Simulation summary

Crystal & System & Functional & Remark & Result \\
\hline
clean Ru(10-10) slab & etch step NF3(g) → F (on 1 Ru) + NF2 (on 1 Ru) (NF3 breaking its N-F bond), 0.92 nm² cell & r²SCAN+rVV10 & r2SCAN+rVV10's magnetism here may be an artefact & reaction ZPE change, ΔZPE_rxn (product minus separated reactants) -0.04 eV \\
4H-SiC & vacant C site next to F at the C position, 4H polytype, charge 0, spin 1/2, on the quasi-cubic site of C and the quasi-cubic site of C, about C1 symmetry, nucleus: Si with 4 C at 1.87 to 1.89 Å, 2.9 Å from the atom with the most spin & r²SCAN on HSE06 geometries & the isotropic part lacks core polarization & ²⁹Si a_iso -34.3 MHz; anisotropic ²⁹Si hyperfine constant b (A∥ = a + 2b) -1.97 MHz \\
bare (110) face of RuAl & surface Ru atom (bonded to 6 Al and 4 Ru, and to C and O of the adsorbate; level with the adsorbate-free surface's top heavy atom) beside intact adsorbed acetone, coverage 1.00 per nm² & PBEsol ΔSCF on r²SCAN+rVV10 geometries & its lab check passed, but had no case like this & Ru 3d5/2 CLS relative to the substrate component 0.47 eV \\
pristine C54 TiSi₂(001) & Cl atom (bonded to Si; one of 2 alike) of intact adsorbed SiH2Cl2, coverage 0.64 per nm² & PBEsol ΔSCF on r²SCAN+rVV10 geometries & its lab check passed, but had no case like this; the thin slab distorts; the surface is metastable, as it has a lower form; at best metastable, as a reacted form is lower & Cl 2p3/2 binding energy (referenced to the Fermi level, calibrated to one measured line) 198.82 eV \\